Simulation summary

We ran r2SCAN+rVV10 with HSE06 band edges on 1L-Bi2Se3/Al(100) (remark: this method failed a lab check: a barrier's change between two contacts, against spectra) and found that its Schottky barrier to the conduction band is -0.922 eV.
We ran r2SCAN+rVV10 with HSE06 band edges on 1L-Bi2Se3/VSe2 (remark: this method failed a lab check: a barrier's change between two contacts, against spectra) and found that its Schottky barrier to the conduction band is -0.329 eV.
When a film of NbGa3(001) on Pb2ZrTiO6(110) [perovskite (100)] is calculated with r2SCAN+rVV10 with HSE06 band edges (remark: this method failed a lab check: a barrier's change between two metals on one substrate), the Schottky barrier to the conduction band is 0.46 eV and the Schottky barrier to the valence band is 2.65 eV.
When a-SiO1.22N0.52/1L-WS2 is calculated with r2SCAN with hybrid band edges (remark: a learned potential made the glass; this method failed its lab check), the barrier height for electrons going from WS2 to SiO1.22N0.52 is 2.735 eV and the barrier height for holes going from WS2 to SiO1.22N0.52 is 1.751 eV.
We ran r2SCAN+rVV10 with HSE06 band edges on a Ni(001)/LaInO3(010) stack and found that its Schottky barrier to the conduction band is 2.11 eV.
When I41md NbP(001) on Pnma YF3(010) is calculated with r2SCAN+rVV10 with HSE06 band edges (remark: this method failed a lab check: a barrier's change between two metals on one substrate), the Schottky barrier to the conduction band is 4.29 eV and the Schottky barrier to the valence band is 6.02 eV.
When Er3Si5/Cd2SeTe(001) is calculated with r2SCAN with HSE06 band edges (remark: this method failed a lab check: a barrier's change between two contacts on one III–V crystal; this method failed a lab check: a barrier's change between two nitrides or other such compounds on Si or Ge; 4f levels left out), the Schottky barrier to the conduction band is -0.47 eV and the Schottky barrier to the valence band is 1.57 eV.
We ran r2SCAN+rVV10 with HSE06 band edges on a film of LaSb(100) on ZnAl2S4(100) (remark: this method failed a lab check: a barrier's change between two metals on one substrate) and found that its Schottky barrier to the conduction band is 0.86 eV and its Schottky barrier to the valence band is 2.56 eV.
When Rh2Si on InGaAs2(001) is calculated with r2SCAN with HSE06 band edges (remark: this method failed a lab check: a barrier's change between two contacts on one III–V crystal; this method failed a lab check: a barrier's change between two nitrides or other such compounds on Si or Ge), the Schottky barrier to the conduction band is 0.11 eV and the Schottky barrier to the valence band is 0.41 eV.
We ran r2SCAN+rVV10 with HSE06 band edges on 1L-BiOCl/Ru(0001) (remark: this method failed a lab check: a barrier's change between two contacts, against spectra) and found that its Schottky barrier to the conduction band is -0.347 eV.
We ran r2SCAN+rVV10 with HSE06 band edges on an Au(111)/AlPO4(10−12) stack and found that its Schottky barrier to the conduction band is 3.60 eV.
When an Ag(001)/NaTaO3(010) stack is calculated with r2SCAN+rVV10 with HSE06 band edges, the Schottky barrier to the conduction band is 0.40 eV.
When 1L-PbI2/ZrN(100) is calculated with r2SCAN+rVV10 with HSE06 band edges (remark: the sheet didn't stay whole; this method failed a lab check: a barrier's change between two contacts, against spectra), the Schottky barrier to the conduction band is 1.189 eV.
We ran r2SCAN with hybrid band edges on a-La0.9Sr0.1O1.45/Si (remark: a learned potential made the glass; this method failed its lab check) and found that its barrier height for electrons going from Si to La0.9Sr0.1O1.45 is 1.499 eV.
We ran r2SCAN+rVV10 with HSE06 band edges on a film of Fe4N(100) on Bi2GeO5(100) (remark: this method failed a lab check: a barrier's change between two metals on one substrate) and found that its Schottky barrier to the conduction band is 1.09 eV.
When 1L-PbI2/1T-TaSe2 is calculated with r2SCAN+rVV10 with HSE06 band edges (remark: this method failed a lab check: a barrier's change between two contacts, against spectra), the Schottky barrier to the conduction band is 0.643 eV.